Simulation summary

PBEsol predicts that S2TeZn3 [I-4m2, no. 119] (+1.2% biaxial strain in the (001) plane) has a calculated E_gap of 1.15 eV.

r2SCAN gives ClN3Pb [P2_1/m, no. 11] a calculated E_gap of 3.26 eV.